DFT results

1. Ba₅SrGa₄ (space group No. 12): r2SCAN first-neighbor distance r(Ga–Ga) 2.62 Å, first-neighbor distance r(Sr–Ga) 3.33 Å, first-neighbor distance r(Ba–Ga) 3.37 Å